In3Ti (I4/mmm) / AM05 (remark: without LO-TO splitting) / highest phonon wavenumber at q = 0 (without LO–TO splitting): 200 1/cm
Au3Cu (Pm-3m), -4.5% uniaxial strain along [111] / HSE (remark: without LO-TO splitting) / highest phonon wavenumber at q = 0 (without LO–TO splitting): 168 1/cm